Computed values

compound & case & functional & remark & isotropically averaged electron mobility μ$_{e}$ at room temperature [cm²/(V s)] & electron mobility at room temperature averaged over directions in the strained plane [cm²/(V s)] & electron mobility perpendicular to the strained plane at room temperature [cm²/(V s)] & p-type carrier mobility at room temperature, perpendicular to the plane of applied strain [cm²/(V s)] & lab value \\
\hline
wurtzite boron phosphide & (11-20) biaxial strain, ε = -3.6% & PBEsol on HSE06 bands + spin-orbit coupling & doubtful & 873.4 & 329.6 & 1961 & 3434 & unstrained BP (F-43m): hole mobility = 500 cm²/(V s) (300 K, drift mobility, purest material); unstrained BP (zincblende, F-43m): electron mobility = 120 cm²/(V s) (300 K, drift mobility) \\